Calculated properties

formula; space group; system; method; remark; result
α-AlF3(01-12) at its fivefold site; -; "ligand transfer F* + BCl3 → Cl* + BFCl2, which hands Cl to a top Al atom (originally bonded to 5 F; already with 1 Cl in place of as many F), 1.92 nm² cell"; RPBE//r²SCAN+rVV10; "r2SCAN+rVV10 missed its lab check on barriers; a higher saddle may lie on the way; a more strongly bound state lies off this path; no saddle was found; other bonds change too; the ligand ends on another atom"; overall activation energy with desorption included, taken as the largest climb from any state to a later one 0.52 eV
substitutional Sb on the Ta site 0.6 Å below the N-terminated ε-TaN(10-11) surface; -; Sb moves off-site on relaxation; BEEF-vdW on rescaled rev-vdW-DF2 geometries; "the same calculation in rev-vdW-DF2 missed its lab check on pure metals; metastable, as a structure with a displaced host atom lies lower"; Sb-on-Ta defect formation energy E_f (chemical potentials: gas-phase SbH₃ − 3/2 H₂ for Sb, elemental solid for Ta) 0.01 eV
(100)-oriented Si slab with a 2×1 reconstruction and every dimer atom singly terminated by H; -; one impact of a neutral 25 eV He atom, impinging along the normal, aimed 0.1 Å from the highest Si, with the line 0.58 Å from an H atom 1.4 Å over the top and 0.10 Å from an Si atom in the top level, surface at 0 K, at maximum projectile force; r²SCAN molecular dynamics; one trajectory, not a mean; "force F exerted on the projectile 38.1 eV/Å; d(projectile–nearest Si) 0.98 angstrom; signed depth of the projectile from the uppermost host atom (positive downward) -0.82 angstrom; kinetic energy of the projectile 4.81 eV"
carbon; Fd-3m; substitutional Au dopant, charge -1, spin 1, about C3v symmetry, nucleus: C with 3 C at 1.48 to 1.49 Å and 1 Au at 1.89 Å, 1.89 Å from the atom with the most spin; DD-PBE0 on HSE06 geometries; -; "¹³C Fermi contact term a -4.04 MHz; anisotropic ¹³C HFC A_aniso (A∥ = A_iso + 2A_aniso) -1.14 MHz; local spin population from Voronoi analysis 0.012 electrons"
gas-phase ligand exchange between Ga(C₂H₅)₃ and In(CH₃)₃ to form Ga(C₂H₅)₂(CH₃) and In(C₂H₅)(CH₃)₂; -; -; PW6B95-D3(BJ)//ωB97X-D3(BJ); not checked against measurements; enthalpy of reaction at 298 K 0.5 kJ/mol
Si-rich hydrogenated amorphous silicon nitride (a-SiN:H, 13 at.% H, Si₅₂N₅₆H₁₆ supercell); -; reaction Si-H + HBr → Si-Br + H2 of one molecule with one Si-H bond, attack at Si bearing 2 H and 2 N, leaving H attached to 1 Si, one 1.49 Å bond chosen as representative; r²SCAN on r²SCAN+rVV10 geometries; "not checked against measurements; the glass is a bond-switching model"; reactant complex energy with respect to the isolated molecule and the empty glass 1.45 eV
O interstitial near the o-Hf₀.₅Zr₀.₅O₂(100)/a-Al₂O₃ interface; -; 0.6 Å into the orthorhombic Hf0.5Zr0.5O2 from interface 1, bonded to 1 Hf + 1 O + 1 Zr at charge 0, bonded to 2 Al + 1 Hf + 1 Zr at charge -2; DFT-HSE06; "one site in one model; the defect moves or rebonds away from this site"; "net spin magnetic moment in charge state -1 1 μB; d_min of the O atom (bond to Al, q = -1) 2.011 angstrom; IAO charge of the O atom, charge state -1 -0.83 e; maximum on-site spin moment from Hirshfeld partitioning, on O, charge state -1 0.75 μB"
aluminum arsenide; F-43m; As primary knock-on atom (PKA), PKA bonded to 4 Al, 144-atom supercell, T = 0 K, recoil about 3° off [100] and 52° from the direction to a bonded neighbor, impact parameter 1.9 Å with the Al atom 4.3 Å ahead, single trajectory at a PKA energy of 13.1 eV; r²SCAN molecular dynamics; -; "kinetic energy of the primary knock-on atom at 6.91 fs 12.26 eV; kinetic energy of the primary knock-on atom at 8.91 fs 11.77 eV; kinetic energy of the primary knock-on atom at 13.05 fs 10.58 eV; kinetic energy of the primary knock-on atom at 19.72 fs 8.69 eV; kinetic energy of the primary knock-on atom at 27.12 fs 7.02 eV; kinetic energy of the primary knock-on atom at 41.44 fs 4.73 eV"
a-InGaO (In:Ga = 2:1); -; "O atom (bonded to 2 In and 1 Ga; 2.89 Å from the defect) at interstitial H (charge -1; as a hydroxyl; nearest metals Ga at 2.5 Å, In at 2.6 Å, In at 2.7 Å, Ga at 2.8 Å and In at 3.5 Å)"; DFT-r2SCAN; "such values missed their lab check; a learned potential made the glass; it may ionize in a larger cell; metals trap two of the electrons, and in HSE06 such forms are almost never as stable as charge +1"; "oxygen-17 quadrupolar coupling C_Q 5.86 MHz; electric field gradient asymmetry parameter 0.18"
aqueous conversion of [Pb(C6H4O7)(H2O)]²⁻ (distorted seesaw, singlet, ligand bound by 1 alcohol O and 2 carboxyl O) to [Pb(C6H4O7)]²⁻ (trigonal pyramidal, singlet, ligand bound by 1 alcohol O and 2 carboxyl O); -; "balanced by liquid water; ligand, in any protonation state: citrate"; PBE0-D3(BJ)/SMD//B3LYP-D4 with no outer waters; not checked against measurements; standard Gibbs free energy change at 25 °C -3.5 kJ/mol
V_P near the interface of pseudomorphic In₀.₅Ga₀.₅As on InP(001); -; 2.3 Å from interface 1 on the InP side, site with 4 In neighbors; DFT-HSE06; "one site in one model; this method missed its lab check"; isotropic hyperfine coupling constant A_iso of the 115In nucleus with the most spin density, charge state 0 2979.8 MHz
clean h-La₂O₃(0001) surface; -; "surface O atom (bonded to 4 La; 0.9 Å below the adsorbate-free surface's top heavy atom) beside reacted HBr (split into Br (on La) and H (on O)), θ = 0.83 nm⁻²"; PBEsol ΔSCF on r²SCAN+rVV10 geometries; "its lab check passed, but had no case like this; other products may be lower; a little less sure, as it converged slowly"; O 1s core ionization energy (relative to the vacuum level of the surface with no adsorbate, calibrated using one experimental peak) 533.27 eV